TiPdNiAu (I-4m2); revTPSS (remark: doubtful: it includes the strain energy of another functional's geometry); formation energy: -0.5 eV per atom
orthorhombic InGa4P5 (Imm2); r²SCAN; calculated band gap: 1.8 eV
YMoSi (P4/nmm); GGA-PBEsol; net magnetic moment: 0.0 μB per atom
orthorhombic Pd2B (Pnnm), under uniaxial strain of +2% in the [001] direction; r²SCAN (remark: without LO-TO splitting); highest zone-center phonon frequency: 562 cm⁻¹
monoclinic MgCd2ZnSSe3 (Pm); r²SCAN; calculated band gap: 1.4 eV
AuPd (I41/amd); HSE; lowest optical phonon at the zone centre (negative if imaginary): 110.0 cm⁻¹
SrAg2SiSe4 (I-42m); TASK; calculated band gap: 1.2 eV
monoclinic ZrTi2O6 (Cm), at 2.5 GPa; r²SCAN; volume: 11 Å³ per atom
rhombohedral Ba2AsI (R3m); HSE; calculated smallest direct gap: 2.057 eV
cubic K2SiCl6 (Fm-3m); N12; formation energy: -1.5 eV per atom
hexagonal BaBr2 (P-62m), -3% uniaxial strain along [1-100]; PBE0; calculated band gap: 5.7 eV
orthorhombic RuNbCN (Amm2); r²SCAN; formation energy: -0.2 eV per atom
monoclinic In2BNAs2 (Cm); r²SCAN; mean distance from the As site to its first shell of neighbours: 2.211 Å
rhombohedral Zn2Mg2SeTe3 (R3m), under uniaxial strain of -1% in the [11-20] direction; AM05; calculated band gap: 1.7 eV
monoclinic CoAlSi (P21/m); optB86b-vdW; formation energy: -0.4 eV per atom
orthorhombic Ti2W2C3 (Imm2); PET-OMat-S (machine-learned potential); shear modulus (Hill average): 154.7 GPa; Young's modulus (Hill average): 389.6 GPa; Poisson's ratio (Hill average): 0.259; longitudinal speed of sound in a polycrystal: 6.772 km/s; transverse speed of sound in a polycrystal: 3.862 km/s; elastic Debye temperature: 567.4 K